When the S-As pair (S_O–As_Si) in alpha-quartz SiO2 [No. 154] (charge -1, atom: Si with 3 O at 1.61 to 1.63 Å and 1 S at 2.08 Å, 2.1 Å from the defect) is calculated with HSE06 ΔSCF on r²SCAN geometries (remark: such values missed their lab check; the frozen core may make Si's shifts 10 to 20% too large), the core-level Si 2p binding-energy shift (relative to the perfect crystal) is -1.41 eV. We ran r²SCAN+rVV10 on the reaction PH3(g) + Cl* → PH2* + HCl(g) (exchange with a surface group; the two bonds swap partners) at a surface Si atom on Cl-terminated Si(110) (1.25 nm² slab cell) (remark: includes the strain of a crowded layer) and found that its length of the new P-Si bond in the product is 2.29 Å. When the transition state of the gas-phase ligand exchange Ni(CH2CHCH2)Cp + SiH2Cl2 → NiHCp + SiHCl2CH2CHCH2 (S = 1 pathway) is calculated with ωB97X-D3(BJ), the Si-C distance (forming bond) is 2.08 Å and the Si-C Mayer bond order (forming bond) is 0.70. When the band of the bend of OH bonded to two Al and Hf (mixed with the skeletal bend at CH bonded to two C; the 3rd highest in wavenumber of 3 such; 3 modes per cell) at the reacting site after the step O-H* + Hf(MeCp)2Me(OMe) → O-Hf(MeCp)2(OMe)* + CH4 on hydroxyl-covered (0001) face of alpha-Al2O3 with 15.3 bridged OH groups/nm² (lateral cell size 1.4 nm²) is calculated with r²SCAN+rVV10 (remark: such values missed their lab check in r2SCAN+rVV10; the product may have lower forms), the harmonic wavenumber of the band's lowest mode is 855 cm-1 and the harmonic wavenumber of the band's highest mode is 868 cm-1. When homolytic cleavage of the Pt–H bond in gaseous PtH is calculated with ωB97M-V//ωB97X-D3(BJ) (remark: not checked against measurements; a ground state's spin is unsure), the bond dissociation energy at 0 K is 3.43 eV. We ran PBEsol on HSE06 geometries on the N-B pair (N_C–B_C) in 4H-SiC (4H polytype, charge +1, spin 1/2, on the hexagonal site of C and the quasi-cubic site of C, about C1 symmetry, nucleus: Si with 3 C at 1.87 to 1.90 Å and 1 B at 2.00 Å, 2.0 Å from the atom with the most spin) and found that its net spin on the atom (in its Voronoi cell) is 0.072 electrons. We ran B3LYP-D4/C-PCM on the fourth intermediate in the aqueous cleavage of the Si-N bond of Si(NH2)F2-NHSiH3 (a cluster model of silicon nitride) by water (3 further explicit waters, in pure water, associative path; at this point: adduct) and found that its Si-N distance (bond to the leaving group) is 1.769 Å. When an O atom (of a hydroxyl; neighbours Ga at 2.02 Å (which has 5 O), In at 2.28 Å (6 O), In at 2.33 Å (5 O); H at 0.983 Å; 0.98 Å from the defect) at interstitial H (charge +1; as a hydroxyl; nearest metals In at 2.5 Å, In at 2.7 Å, In at 2.7 Å, Ga at 2.7 Å and Ga at 2.8 Å) in amorphous form of InGaZnO4 (convolved with a 1 eV broadening function, energies calibrated on the observed peak of ZnO) is calculated with r²SCAN with half a core hole (remark: such values missed their lab check; a learned potential made the glass), the onset of the O K-edge absorption (where the cross-section reaches 0.25 Mb) is 533.43 eV, the centroid of the O K-edge absorption (over 528 to 548 eV) is 539.96 eV, the peak energy of the O K-edge absorption (1st of 3 peaks) is 535.0 eV, the peak energy of the O K-edge absorption (2nd of 3 peaks) is 539.2 eV and the peak energy of the O K-edge absorption (3rd of 3 peaks) is 543.6 eV. When tetragonal (P42/nmc) Hf0.5Zr0.5O2 doped with Si on 6.25% of the cation sites, plus uncompensated vacancies on 3.12% of the O sites (unstressed, disorder represented by a single Hf15Zr15Si2O62 quasirandom cell) is calculated with HSE06 on r²SCAN+rVV10 geometries (remark: the same calculation in r2SCAN+rVV10 missed its lab check; the polar phase is strongly distorted; the tetragonal cell is distorted, and is tetragonal only on average), the energy relative to the polar Pca21 phase is -5.4 meV per formula unit. When the Co(CH2CHCH2)(CO)3 + BH3 → CoH(CO)3 + BH2CH2CHCH2 ligand-exchange transition state in the gas phase (spin multiplicity 1, reaction step 1/2) is calculated with ωB97X-D3(BJ), the magnitude of the imaginary frequency is 250 cm-1, the Co-B distance (additional bond between the two reactants) is 2.49 Å, the Co-B Mayer bond order (additional bond between the two reactants) is 0.28 and the total Hirshfeld charge on the first reactant's atoms is 0.38 e. We ran rev-vdW-DF2 on Cp adsorbed on Si-terminated tetragonal MoSi2(112) (remark: the surface itself rearranges) and found that its net Bader charge on the adsorbate is -1.60 e, its work function change on adsorption (one adsorbate per 1.24 nm²) is -0.34 eV and its highest harmonic wavenumber of the adsorbate is 3099 cm-1. When KCu4As2 [R-3m] (r2SCAN structure) is calculated with LAK, the product ρλ of resistivity and mean free path (constant mean free path, along a) is 14.2 ×10⁻¹⁶ Ω m², the product ρλ of resistivity and mean free path (constant mean free path, along c) is 2130 ×10⁻¹⁶ Ω m² and the product ρλ of resistivity and mean free path (constant mean free path, from the conductivity's mean over directions) is 21.3 ×10⁻¹⁶ Ω m². We ran HSE06-D3(BJ)//r²SCAN+rVV10 on the reaction Ge2H6(g) → GeH3* + GeH3* (dissociative adsorption) at the two atoms of one dimer (bare Si and bare Si) on H-precovered Si(001)-(2×1), reaction site excepted, with one Sn atom as the nearest non-bonded top-layer neighbour of like type (2.36 nm² slab cell) (remark: not checked against measurements) and found that its adsorption energy before reaction (negative if bound) is -0.72 eV and its reaction energy (from the separated reactants to the product) is -2.89 eV. We ran B2GP-PLYP-D3(BJ)//ωB97X-D3(BJ) on the gas-phase dissociative electron attachment e⁻ + GeH(OMe)2 → Ge(OMe)2⁻ + H (remark: not checked against measurements) and found that its thermochemical threshold energy at 0 K is 0.85 eV. We ran RPBE//rev-vdW-DF2 on TiBr4 adsorbed on Si-terminated C54-TiSi2(111) precovered with 8.8 Br per nm² (1.36 nm² cell) (remark: the same calculation in rev-vdW-DF2 missed its lab check on clean surfaces; the surface itself rearranges; it may split as it lands; an adsorbed state may be short-lived; the layer has a lower arrangement that the search missed; the search may have missed a lower arrangement of the layer; may include a further rebuilding of the surface; the layer is metastable; it binds differently on the clean surface) and found that its change in adsorption energy from the clean surface (positive if weaker) is -0.27 eV. We ran r²SCAN + T-matrix and Boltzmann transport on an As substitutional on N in wurtzite AlN (neutral point defects, number density 1·10²⁰ cm⁻³) (remark: this method missed its lab check) and found that its mean phonon-defect scattering rate (2 THz) is 1.4 ns⁻¹, its mean phonon-defect scattering rate (3 THz) is 20 ns⁻¹, its mean phonon-defect scattering rate (4 THz) is 350 ns⁻¹, its mean phonon-defect scattering rate (6 THz) is 100 ns⁻¹, its mean phonon-defect scattering rate (8 THz) is 110 ns⁻¹ and its mean phonon-defect scattering rate (12 THz) is 120 ns⁻¹.